When Hg3TeS2 (Cc) is calculated with r2SCAN+rVV10, the density is 7.75 g/cm³, the energy above competing phases is 43 meV/atom and the cohesive energy is 1.99 eV/atom.

When tetragonal CaIn2Bi (P4mm, no. 99) is calculated with r2SCAN+rVV10, the volume is 28.1 Å³ per atom.

We ran HSE06 hybrid DFT on orthorhombic Cd2GeO4 (Pnma, no. 62) (remark: without LO-TO splitting) and found that its top optical phonon is 806 cm⁻¹.

When monoclinic NdVO3 (P2_1/m, no. 11) is calculated with r2SCAN+U, the shear modulus is 86 GPa and the Young's modulus is 223 GPa.

We ran r2SCAN+rVV10 on the (121) facet of tetragonal CdZnGe2P4 (I-4, no. 82) and found that its surface energy is 0.97 J/m².

When CaAuP (P63/mmc) is calculated with r2SCAN meta-GGA, the spin polarisation of the current, negative for the minority spin is 0.00 %, the lowest plasma frequency of any direction is 0.49 eV, the highest plasma frequency of any direction is 1.47 eV, the resistivity times mean free path is 210.6 10⁻¹⁶ Ω m², the resistivity times mean free path, along the best axis is 160.5 10⁻¹⁶ Ω m² and the resistivity times mean free path, along the worst axis is 560.9 10⁻¹⁶ Ω m².

We ran PBEsol, with the gap widened to HSE06's on ReAlGe (P4/nmm) (carriers: holes) and found that its electronic permittivity with the gap widened to HSE06's is 18.2 and its static permittivity with the gap widened to HSE06's is 42.0.

When trigonal Ca4Bi2O9 (P-3c1, no. 165) is calculated with r2SCAN meta-GGA, the electronic permittivity by r2SCAN is 4.05.

As measured, GaAs (F-43m) has a band gap of 1.4 eV (cubic, 298 K). We ran HSE06 hybrid DFT on ZB GaAs and found that its calculated band gap is 1.28 eV.

When wolframite-type MnMoO4 is calculated with HSE06 hybrid DFT, the calculated band gap is 2.81 eV.

We ran G₀W₀@r2SCAN on tetragonal Li8SrAl4 (I4/mmm, no. 139) and found that its lifetime of electrons at 2 eV by G0W0 is 5.1 fs, its inelastic mean free path of electrons at 2 eV by G0W0 is 3.1 nm, its inelastic mean free path of electrons at 5 eV by G0W0 is 0.7 nm, its lifetime of holes at 2 eV by G0W0 is 2.7 fs and its inelastic mean free path of holes at 2 eV by G0W0 is 1.6 nm.

We ran r2SCAN+rVV10 on Co2Ge (Pnma) and found that its net moment is 0.56 μB per atom.